Simulation summary

DFT (r2SCAN) gives Ag2Al4Cu (R3m, rhombohedral) (-3% biaxial strain parallel to (0001), zero out-of-plane strain) an energy relative to the unstrained cell of 22.58 meV/atom and a mean in-plane stress, positive in tension of -8.324 GPa.
DFT-PBEsol predicts that Cd4Hg2S3Se3 (P3m1, trigonal) (+1.6% biaxial strain parallel to (0001), zero out-of-plane strain) has an energy relative to the unstrained cell of 4.698 meV/atom and a mean in-plane stress, positive in tension of 1.895 GPa.
SevenNet-l3i5 (machine-learned potential) gives CdCu2GeTe4 (I-4, tetragonal) (-3% biaxial strain parallel to (001)) an energy relative to the unstrained cell of 7.802 meV/atom and a mean in-plane stress, positive in tension of -1.429 GPa.
PET-OMat-S (machine-learned potential) gives Cr2Si2Y (I4/mmm, tetragonal) (+2% biaxial strain parallel to (001)) an energy relative to the unstrained cell of 5.212 meV/atom and a mean in-plane stress, positive in tension of 2.573 GPa.
DFT-PBEsol gives Cd2Ge3O8 (C2/m, monoclinic) (uniaxial strain ∥ [100]: +1.2%) an energy relative to the unstrained cell of 0.750 meV/atom and a uniaxial stress, positive in tension of 1.862 GPa.
DFT (r2SCAN) gives Ba2ZnF6 (I4/mmm) (-1% biaxial strain in the (110) plane) an energy relative to the unstrained cell of 1.159 meV/atom and a mean in-plane stress, positive in tension of -0.939 GPa.
PET-OMAD-S (machine-learned potential) gives GaIn2S (Cmcm, orthorhombic) (-2% biaxial strain parallel to (010)) an energy relative to the unstrained cell of 4.631 meV/atom and a mean in-plane stress, positive in tension of -1.758 GPa.
rev-vdW-DF2 gives Mo3Te8W (Imm2, orthorhombic) (-0.75% biaxial strain parallel to (010)) an energy relative to the unstrained cell of 1.445 meV/atom and a mean in-plane stress, positive in tension of -1.164 GPa.
PET-OMat-S (machine-learned potential) predicts that Np2Te5 (P42/nmc, tetragonal) (uniaxial strain ∥ [110]: +0.5%) has an energy relative to the unstrained cell of 0.096 meV/atom and a uniaxial stress, positive in tension of 0.223 GPa.
MACE-MPA-0 (machine-learned potential) gives AgCo7 (P-6m2, hexagonal) (uniaxial strain ∥ [11-20]: +1.2%) an energy relative to the unstrained cell of 1.006 meV/atom and a uniaxial stress, positive in tension of 2.223 GPa.
PET-OMat-S (machine-learned potential) gives rock-salt GaN (Fm-3m) (-0.75% biaxial strain in the (110) plane) an energy relative to the unstrained cell of 1.695 meV/atom and a mean in-plane stress, positive in tension of -3.709 GPa.
DFT-PBEsol gives C24H56BiI9N4 (P-1, triclinic) (+3% strain along [010], no Poisson relaxation) an energy relative to the unstrained cell of 0.201 meV/atom and a uniaxial stress, positive in tension of 0.188 GPa.
PET-OMat-S (machine-learned potential) gives Cs3Cl2Br (P-6m2) (+0.8% uniaxial strain along [0001]) an energy relative to the unstrained cell of 0.170 meV/atom and a uniaxial stress, positive in tension of 0.153 GPa.
WC predicts that wolframite-type InO4Ta (+2% biaxial strain parallel to (010)) has an energy relative to the unstrained cell of 8.247 meV/atom and a mean in-plane stress, positive in tension of 5.376 GPa.
PET-OMAD-S (machine-learned potential) predicts that Sr2Cu2O5 (Pbam) (-1.2% uniaxial strain along [100]) has an energy relative to the unstrained cell of 0.672 meV/atom and a uniaxial stress, positive in tension of -1.479 GPa.
SevenNet-0 (machine-learned potential) predicts that Al2CCe2Ru2 (C2/m, monoclinic) (uniaxial strain ∥ [100]: -1.5%) has an energy relative to the unstrained cell of 0.978 meV/atom and a uniaxial stress, positive in tension of -1.077 GPa.
PET-OMat-S (machine-learned potential) gives LiNbO3-type ZnSnO3 (R3c) (+3.6% uniaxial strain along [1-100]) an energy relative to the unstrained cell of 9.299 meV/atom and a uniaxial stress, positive in tension of 6.995 GPa.
DFT-PBEsol gives Al3BaCu6Eu2 (C2/m, monoclinic) (+3.6% biaxial strain parallel to (010)) (remark: doubtful) an energy relative to the unstrained cell of 17.87 meV/atom.
r2SCAN+D3(BJ) gives HfPdS6Zr (P1, triclinic) (-2% biaxial strain parallel to (010)) an energy relative to the unstrained cell of 9.088 meV/atom and a mean in-plane stress, positive in tension of -3.587 GPa.
PET-OMAD-S (machine-learned potential) gives Al2O6Te (P-31m, trigonal) (+1.5% biaxial strain parallel to (11-20)) an energy relative to the unstrained cell of 5.627 meV/atom and a mean in-plane stress, positive in tension of 6.110 GPa.
CHGNet 0.3.0 (machine-learned potential) gives Ta12TiW2Zr (Fm-3, cubic) (+3% strain along [110], no Poisson relaxation) an energy relative to the unstrained cell of 11.60 meV/atom and a uniaxial stress, positive in tension of 6.226 GPa.
PET-OMat-S+D3(BJ) (machine-learned potential) gives O2Zn (Pa-3, cubic) (uniaxial strain ∥ [110]: +1%) an energy relative to the unstrained cell of 0.440 meV/atom and a uniaxial stress, positive in tension of 1.460 GPa.
DFT-PBEsol gives CrFe3Li4O8 (P2/m, monoclinic) (-1.6% biaxial strain parallel to (001)) (remark: doubtful) an energy relative to the unstrained cell of 5.336 meV/atom and a mean in-plane stress, positive in tension of -6.166 GPa.
DFT (r2SCAN) gives Ca2F2Te (P-3m1, trigonal) (-0.5% biaxial strain parallel to (11-20)) an energy relative to the unstrained cell of 0.340 meV/atom and a mean in-plane stress, positive in tension of -0.526 GPa.